Computed values

r2SCAN+rVV10 gives BaGa₂GeSe₆ in #1 a volumetric mass density of 5.15 g cm⁻³, a decomposition energy (negative if stable) of -6 meV per atom and a cohesive energy of 3.84 eV atom⁻¹. As measured, BaGa2GeSe6 (trigonal, R3) has a density of 5.201 g/cm³ (calculated from lattice parameters, X-ray).
r2SCAN with independent particles and HSE06's gap gives NaMgP in #62 (gap: HSE06, wavelength: 400, thickness: 500) an electronic contribution to the relative permittivity at the independent-particle level of 6.84.
r²SCAN predicts that NiOs₂Ir₂ in #139 has a volumetric mass density of 20.29 g cm⁻³, a decomposition energy (negative if stable) of 69 meV per atom, a cohesive energy of 6.97 eV atom⁻¹ and an electronic DOS g(EF) of 0.98 per eV per atom.
r2SCAN+rVV10 predicts that CsTlAg₂Se₂ in #11 has a volumetric mass density of 7.00 g cm⁻³, a decomposition energy (negative if stable) of 24 meV per atom and a cohesive energy of 3.04 eV atom⁻¹.